Computed values

compound; system; theory; remark; result
gas-phase reaction SiF2(OH)2 → SiF(OH)2 + F; -; CCSD(T)//PBE0-D3(BJ); -; bond dissociation enthalpy at 298 K 688.3 kJ/mol
Ga dangling bond (backed by three N) with added H near the interface of SiO2 on the polar faces of GaN; depth 0.7 Å in the GaN, Ga-polar (0001) face against SiO2, interface 1; TASK; "one site in one model; one charge is only metastable; a lower structure may be missing; the passivant doesn't stay bonded at the defect; the defect moves or rebonds away from this site; the same calculation in HSE06 missed its lab check"; (+1/0) charge transition level above the VBM of GaN -0.01 eV
Al(CH3)3I* on Al/Sc-terminated Al3Sc(111); -; r2SCAN+rVV10//rev-vdW-DF2; "the same calculation in rev-vdW-DF2 missed its lab check; an adsorbate has partly split"; formation energy referenced to solid Al and gas-phase CH4, HI and H2 -0.56 eV
hydroxylated α-Al2O3(0001) termination with 15.3 μ-OH/nm²; "O atom (in C2H6AlO3; bonded to O and Al; accepting an H bond from O) of the adsorbed product of the step O-AlMe2* + O3 → O-AlMe(OOOMe)* (earlier: AlMe3 monomer binds at O-H and loses Me as CH4), surface coverage 0.73 nm⁻²"; r2SCAN ΔSCF on r2SCAN+rVV10 geometries; "not checked against measurements; the product may have lower forms"; "O 1s binding energy shift relative to O bonded to O in gas-phase O3 -5.83 eV; O 1s initial-state shift vs O bound to O in gaseous O3 -4.02 eV; screening contribution to the O 1s binding energy shift vs. O bonded to O in gaseous O3 -1.81 eV"
Si(111), with one OH on each top Si atom; reaction O-H* + SiMe3(NMe2) → O-SiMe3* + HNMe2 (first ligand exchange), surface cell area 1.15 nm²; rev-vdW-DF2//r2SCAN+rVV10; r2SCAN+rVV10 missed its lab check on barriers; "energy barrier measured from the adsorbed state 0.48 eV; energy of the transition state above the separated reactants -0.24 eV; backward barrier from the adsorbed products 0.93 eV; overall barrier height, largest energy difference between any state and a later, higher one, counting desorption 0.50 eV"
AlCl on the Al-terminated (001) surface of θ-phase CuAl2; -; RPBE//rev-vdW-DF2; the same calculation in rev-vdW-DF2 missed its lab check; "adsorption energy (negative values indicate binding) -1.33 eV; formation energy, ΔE_form, using solid Al, HCl gas and H2 gas as references -0.99 eV"
β-carborundum; boron at the silicon position, charge state -1, free-carrier scattering neglected, defect concentration 1 × 10²⁰ cm⁻³; r2SCAN + T-matrix and Boltzmann transport; "this method missed its lab check on dopants that give free carriers; the defect's scattering is probably a little low"; "suppression of the phonon thermal conductivity at 300 K 17 %; excess thermal resistivity at 300 K 0.42 m K/kW"
elementary step CHCCHC* + * → CCHC* + CH* on Ir(111); -; harmonic transition-state theory on RPBE//rev-vdW-DF2; a much lower path may exist; "log10(k_f/s⁻¹) at 200 °C -0.2; log10(k_f/s⁻¹) at 300 °C 2.1; log10(k_f/s⁻¹) at 400 °C 3.7; log₁₀(k_−1/s⁻¹), reverse step, per site with θ = 1 for each reacting adsorbate, T = 300 °C 1.3"